GGA-PBEsol gives Mn₄Ru₂AlGa₅ (space group I4mm, #107) (remark: not the ground state; doubtful: it relaxed to a cell whose proportions differ from the given one's by over 8%) an electronic density of states near the Fermi level (within about 0.4 eV) of 0.735 states/eV per atom, a spin polarization P close to the Fermi level of -45.56 %, an isotropic shear modulus μ (Hill approximation) of 64.35 GPa, a Young's modulus (Voigt–Reuss–Hill average) of 171.5 GPa, a maximum phonon frequency at Γ (simulation cell) of 323.7 cm-1 and a largest single-site spin moment (m_max) of 2.113 Bohr magnetons.
HSEsol predicts that FeMn₃Al₂ (space group P4/mmm, #123) has an electronic density of states near the Fermi level (within about 0.4 eV) of 0.351 states/eV per atom, a spin polarization P close to the Fermi level of -33.50 % and a largest single-site spin moment (m_max) of 3.915 Bohr magnetons.
HSE06 predicts that ZrTi₂Pd₃Zn₆ (space group Imm2, #44) has an electronic density of states near the Fermi level (within about 0.4 eV) of 0.374 states/eV per atom.
r²SCAN predicts that Ta3AlC2 (space group P63/mmc) (+1.5% uniaxial strain along [1-100]) has an electronic density of states near the Fermi level (within about 0.4 eV) of 0.187 states/eV per atom, a strain energy of 3.639 meV per atom and an applied uniaxial stress (σ > 0 for tension) of 5.882 GPa.
r²SCAN gives Ca3Fe2PbO9 (space group P-3m1) an electronic density of states near the Fermi level (within about 0.4 eV) of 0.084 states/eV per atom, a spin polarization P close to the Fermi level of 42.16 % and a largest single-site spin moment (m_max) of 2.550 Bohr magnetons.
vdW-DF-cx gives TaVB₄ (space group P6/mmm, #191) (2 + 2 superlattice) an electronic density of states near the Fermi level (within about 0.4 eV) of 0.378 states/eV per atom.
HSE06 predicts that Ta₂NbV₃ (space group R3̄m, #166) has an electronic density of states near the Fermi level (within about 0.4 eV) of 0.779 states/eV per atom, an isotropic shear modulus μ (Hill approximation) of 50.35 GPa, a Young's modulus (Voigt–Reuss–Hill average) of 140.2 GPa, a maximum phonon frequency at Γ (simulation cell) of 362.1 cm-1, an excess enthalpy over a mechanical mixture of Fd3̄m TaV₂ and Fd3̄m TaNb₂ of 15.36 meV per atom and a Poisson's ratio from the Hill-averaged bulk and shear moduli of 0.392.
PBEsol+SOC gives Co4Ni2AlIn5 (space group I4/mmm) an electronic density of states near the Fermi level (within about 0.4 eV) of 0.686 states/eV per atom.
TASK gives Al4N2PAs (space group Pmm2) an electronic density of states near the Fermi level (within about 0.4 eV) of 0.070 states/eV per atom.
HISS gives ScPt2Cd (space group Fmmm) an electronic density of states near the Fermi level (within about 0.4 eV) of 0.255 states/eV per atom and a maximum phonon frequency at Γ (simulation cell) of 280.1 cm-1.
HSE12s predicts that Ta₂Nb₃W (space group Cm, #8) has an electronic density of states near the Fermi level (within about 0.4 eV) of 1.019 states/eV per atom and an excess enthalpy over a mechanical mixture of C2/m Ta₅W and C2/m Nb₅W of 10.75 meV per atom.
r²SCAN gives YZr₂Rh₂Pt (space group I4/mmm, #139) an electronic density of states near the Fermi level (within about 0.4 eV) of 0.699 states/eV per atom and a maximum phonon frequency at Γ (simulation cell) of 202.9 cm-1.
LDA predicts that TiVS₄ (space group P2/m, #10) (remark: doubtful: the cells may be in different spin or electronic states, so their differences needn't come from the stated change) has an electronic density of states near the Fermi level (within about 0.4 eV) of 0.653 states/eV per atom.
rev-vdW-DF2 predicts that Pt₂AgB (space group Cmmm, #65) has an electronic density of states near the Fermi level (within about 0.4 eV) of 0.355 states/eV per atom.
TM predicts that Zr₃Sc₃Ru₂Rh₄ (space group I4/mmm, #139) has an electronic density of states near the Fermi level (within about 0.4 eV) of 0.502 states/eV per atom.
GGA-PBEsol predicts that VIr3 (space group Pm-3m) has an electronic density of states near the Fermi level (within about 0.4 eV) of 0.675 states/eV per atom.
GGA-PBEsol gives YIn₃Sc₄Te₄ (space group I4mm, #107) an electronic density of states near the Fermi level (within about 0.4 eV) of 0.885 states/eV per atom and a maximum phonon frequency at Γ (simulation cell) of 255.9 cm-1.
r2SCAN+D3(BJ) gives Ta₆Te₃S (space group Amm2, #38) an electronic density of states near the Fermi level (within about 0.4 eV) of 0.530 states/eV per atom, a maximum phonon frequency at Γ (simulation cell) of 305.5 cm-1 and an excess enthalpy over a mechanical mixture of I4/mmm Ta₃Te₂ and I4/mmm Ta₃S₂ of 11.56 meV per atom.
r2SCAN+rVV10 predicts that InScTe (space group P4/nmm) has an electronic density of states near the Fermi level (within about 0.4 eV) of 0.667 states/eV per atom.
rev-vdW-DF2 gives NbReMo2Se8 (space group Pmm2) (+3% biaxial strain in the (010) plane, other dimensions held) an electronic density of states near the Fermi level (within about 0.4 eV) of 0.444 states/eV per atom.
HSE12 predicts that Ni₇PdSi₄ (space group I4̄2m, #121) has an electronic density of states near the Fermi level (within about 0.4 eV) of 0.262 states/eV per atom.
r²SCAN predicts that FeCoSn₄ (space group I422, #97) has an electronic density of states near the Fermi level (within about 0.4 eV) of 0.523 states/eV per atom, a spin polarization P close to the Fermi level of -23.14 % and a largest single-site spin moment (m_max) of 2.495 Bohr magnetons.
optB86b-vdW gives MgSc₂Hf (space group Cmmm, #65) an electronic density of states near the Fermi level (within about 0.4 eV) of 1.095 states/eV per atom.
AM05 gives NbIr₃ (space group P6₃/mmc, #194) an electronic density of states near the Fermi level (within about 0.4 eV) of 0.424 states/eV per atom.
HSE06 predicts that HfRuSb (space group F-43m) has an electronic density of states near the Fermi level (within about 0.4 eV) of 0.873 states/eV per atom.
rev-vdW-DF2 predicts that Sn₂Cd₄SeTe₅ (space group P3m1, #156) (remark: doubtful) has an electronic density of states near the Fermi level (within about 0.4 eV) of 0.317 states/eV per atom.
r²SCAN gives La₄SeO (space group Cm, #8) an electronic density of states near the Fermi level (within about 0.4 eV) of 1.063 states/eV per atom and an excess enthalpy over a mechanical mixture of P63mc La₂O and P63mc La₂Se of 55.86 meV per atom.
GGA-PBEsol gives ZrNi2Si2 (space group Fmmm) an electronic density of states near the Fermi level (within about 0.4 eV) of 0.607 states/eV per atom.
r2SCAN+D3(BJ) predicts that VW2MoSi8 (space group Pmmm) has an electronic density of states near the Fermi level (within about 0.4 eV) of 0.239 states/eV per atom.
rev-vdW-DF2 predicts that Hf6C2O (space group P-31m) has an electronic density of states near the Fermi level (within about 0.4 eV) of 0.730 states/eV per atom.
HSE06+D3(BJ) gives Sn4ZrS9Te (space group P3m1) an electronic density of states near the Fermi level (within about 0.4 eV) of 0.102 states/eV per atom, an isotropic shear modulus μ (Hill approximation) of 24.59 GPa, a Young's modulus (Voigt–Reuss–Hill average) of 61.59 GPa, a second-order elastic constant C11 of 125.2 GPa, a second-order elastic constant C12 of 37.39 GPa and a second-order elastic constant C13 of 15.86 GPa.
SOGGA11 gives Fe₆Co₂NiSi₃ (space group Imm2, #44) an electronic density of states near the Fermi level (within about 0.4 eV) of 0.762 states/eV per atom, a spin polarization P close to the Fermi level of -19.49 % and a largest single-site spin moment (m_max) of 2.626 Bohr magnetons.